δ-Al3Ni2, Hg_Al (11-fold site), 1-in-18 replacement
functional: r²SCAN
substitution energy E_sub: 1.77 eV

tetragonal Zr2IrNi3Si4 in P-4m2, tetragonal
functional: SOGGA
density of states N(E) averaged over approximately E_F ± 0.4 eV: 0.423 states/eV per atom

rhombohedral Cu2SnCl6 in R3, rhombohedral, isolated sheet, layer count 4
functional: HISS
calculated direct band gap: 2.889 eV
direction-averaged hole mass m_h (harmonic mean): 1.593 m_e

β-cobalt(II) pyrophosphate(110), 10.0 Å thin film
functional: HSE
magnetization M: 0.55 μ_B/atom